Computed values

formula	space group	case	functional	remark	result
cubic AlN	F-43m	-1.5% uniaxial strain along [111]	PET-OMat-S (machine-learned potential)	-	strain energy E_s 3.128 meV atom⁻¹; uniaxial stress (tension positive) -6.189 GPa
trigonal IrSF	P3m1	at 4 GPa	HSE06+D3	-	unit-cell edge length a 3.327 angstrom; unit-cell parameter c 4.536 angstrom; D_calc 9.290 g/cm3; average nearest-neighbor distance 2.236 angstrom; shortest Ir–neighbor distance in the first coordination shell 2.234 angstrom; maximum first-shell bond length around iridium 2.240 angstrom
monoclinic Ag2Sb	C2/c	-	SOGGA11	-	elastic-constant Debye temperature T_D 105.4 K
tetragonal Cd2ZnS2Te	I-4m2	-	SevenNet-l3i5 (machine-learned potential)	-	bulk modulus K 50 GPa
InGa2Sb3	C222	-	DFT (r2SCAN)	-	wavenumber of the lowest-lying optical phonon at the Brillouin zone centre (negative if imaginary) 46.45 cm^-1; mean phonon thermal conductivity κ_ph at a temperature of 300 K 13.48 W/(m K); κ_l,avg (300 K, no isotope scattering) 13.60 W/(m K)
monoclinic As3PTe6	Pm	-	rVV10	doubtful: the cells may differ in a second way, such as a distortion that only some of them made, so their differences needn't come from the stated change	ω_max(Γ) of the simulation cell 245.9 cm^-1
HfSnO4	Cmmm	-	DFT-PBEsol	-	Voigt–Reuss–Hill shear modulus 97.05 GPa; Young's modulus E in the Hill approximation 252.1 GPa; ν_H 0.299; polycrystalline longitudinal elastic wave velocity v_l 6.451 km/s; v_t (polycrystal) 3.457 km/s
FeMn4Ni4	I4/mmm	-	DFT-PBEsol	not the ground state; doubtful	formation energy from the elements 0.00 eV/atom
tetragonal VPd2Cu	P4/mmm	-	DFT-PBEsol	-	calculated band gap 0.00 eV
cubic Cr2Ru	Fd-3m	-	DFT (r2SCAN)	-	DOS near E_F (about ±0.4 eV) 0.777 states/eV per atom
D022 NbNi3	-	+2% uniaxial strain along [001], other dimensions held	DFT (r2SCAN)	-	calculated band gap 0.00 eV
WTiMo2C4	Pmm2	-	DFT (r2SCAN)	-	unit-cell edge length a 2.802 angstrom; unit-cell edge length b 2.936 angstrom; unit-cell parameter c 10.18 angstrom; D_calc 9.354 g/cm3; average nearest-neighbor distance 2.182 angstrom